DFT results

- rhombohedral InAl$_{3}$BAs$_{5}$(11$\bar{2}$0) slab (R3m), 3.9 Å thick layer: r²SCAN mean distance to the nearest neighbour 2.294 Å, distance between the film's outermost nuclei 3.003 Å, shortest distance between two atoms 1.983 Å
- tetragonal BeZn$_{3}$Te$_{4}$(100) slab (I$\bar{4}$2m), 11.9 Å thick layer: HSE06 mean distance to the nearest neighbour 2.488 Å, distance between the film's outermost nuclei 12.57 Å, shortest distance between two atoms 2.373 Å